a C dangling bond (backed by three Si) with As in place of the C near the interface of SiO2 on the polar faces of 4H-SiC, 1.0 Å into the 4H-SiC from interface 2, the C face, (000-1), of 4H-SiC against SiO2; HISS (remark: one site in one model; not checked against measurements); passivation reaction energy (negative if exothermic) exchanging atoms with grey As and graphite (Fermi level at mid-gap of 4H-SiC): -0.40 eV